Al3NiRh [P3m1]
functional: hybrid DFT (HSE06)
lowest Γ-point phonon frequency excluding acoustic modes (imaginary reported as negative): 193.0 1/cm

BaSbS2F [P21/c]
functional: rVV10
lowest Γ-point phonon frequency excluding acoustic modes (imaginary reported as negative): 24.79 1/cm

Ti2GeN [R-3m]
functional: hybrid DFT (HSE06)
lowest Γ-point phonon frequency excluding acoustic modes (imaginary reported as negative): 116.5 1/cm

C30H32N2O2 [P-1], under an applied pressure of 3 GPa
functional: HSE06+D3(BJ)
remark: doubtful: the cell isn't fully relaxed
lowest Γ-point phonon frequency excluding acoustic modes (imaginary reported as negative): 59.57 1/cm

WPt6Zn [P4/mmm]
functional: SevenNet-0 (machine-learned potential)
lowest Γ-point phonon frequency excluding acoustic modes (imaginary reported as negative): 57.88 1/cm

Bi6Se4S2Te3 [P-1]
functional: PET-MAD-S 1.6+D3(BJ) (machine-learned potential)
lowest Γ-point phonon frequency excluding acoustic modes (imaginary reported as negative): 42.50 1/cm

ZnHgSe2 [P-4m2]
functional: PET-OMat-S (machine-learned potential)
lowest Γ-point phonon frequency excluding acoustic modes (imaginary reported as negative): 18.91 1/cm

Ta2MoGa2 [P4/mbm]
functional: PET-OMAD-S (machine-learned potential)
lowest Γ-point phonon frequency excluding acoustic modes (imaginary reported as negative): 65.70 1/cm

Ba5Mg6 [P-6m2]
functional: PET-OMat-S (machine-learned potential)
lowest Γ-point phonon frequency excluding acoustic modes (imaginary reported as negative): 23.71 1/cm

SrSbO3 [C2/m]
functional: DFT (r2SCAN)
lowest Γ-point phonon frequency excluding acoustic modes (imaginary reported as negative): 73.32 1/cm

Zr2Co2Sn [P4/mbm]
functional: MACE-MPA-0 (machine-learned potential)
lowest Γ-point phonon frequency excluding acoustic modes (imaginary reported as negative): 88.53 1/cm

scandium sesquiselenide [Pnma]
functional: rev-vdW-DF2
lowest Γ-point phonon frequency excluding acoustic modes (imaginary reported as negative): 57.70 1/cm
threshold energy for strong absorption (10 per micrometer): 1.376 eV
589 nm reflectivity: 41.91 %
refractive index at a wavelength of 589 nm: 4.390
k at 589 nm: 1.085
refractive index at a wavelength of 193 nm: 1.355

Ta5Fe [P4/mmm]
functional: MACE-MPA-0 (machine-learned potential)
lowest Γ-point phonon frequency excluding acoustic modes (imaginary reported as negative): 58.11 1/cm

YRu2GeP [I4mm]
functional: MACE-MPA-0 (machine-learned potential)
lowest Γ-point phonon frequency excluding acoustic modes (imaginary reported as negative): 95.39 1/cm

BaIr2Tl5 [Immm]
functional: MACE-MPA-0 (machine-learned potential)
lowest Γ-point phonon frequency excluding acoustic modes (imaginary reported as negative): -28.98 1/cm

Ni4Au2Ag3 [C2/m]
functional: DFT (PBEsol)
lowest Γ-point phonon frequency excluding acoustic modes (imaginary reported as negative): 64.64 1/cm